[r2SCAN on HSE06 geometries] 2H-aluminium nitride, zirconium–vacancy complex (Zr_Al–V_Al), charge 0, spin 1, about Cs symmetry, nucleus: Al with 4 N at 1.87 to 1.89 Å, 1.87 Å from the atom with the most spin, mean of 2 alike, the lower in isotropic coupling's size of 2 such (remark: the isotropic part lacks core polarization): isotropic ²⁷Al HFCC = -15.1 MHz, b(²⁷Al) = (A_∥ − A_iso)/2 = 0.49 MHz
[PBEsol on HSE06 geometries] sapphire (aluminum(III) oxide), hafnium–vacancy complex (Hf_Al–V_O), charge -2, spin 1/2, about C1 symmetry, nucleus: Al with 3 O at 1.92 to 2.08 Å, 2.63 Å from the atom with the most spin (remark: the isotropic part lacks core polarization): isotropic ²⁷Al HFCC = 306 MHz, b(²⁷Al) = (A_∥ − A_iso)/2 = 14.1 MHz